Computed values

According to DFT (r2SCAN), Co₂InVO₆ (Cmcm) has a net magnetic moment of 0.00 μB/atom.